Simulation summary

Within DFT (r2SCAN), the (110) surface of ZnHfN2 (space group I-42d) (5.0 Å film) is found to have an electron affinity of 2.48 eV.

Within DFT (r2SCAN), Hg2Zn3S2Te3(010) (space group No. 44) (thickness t = 8.5 Å) is found to have an electron affinity of 4.08 eV.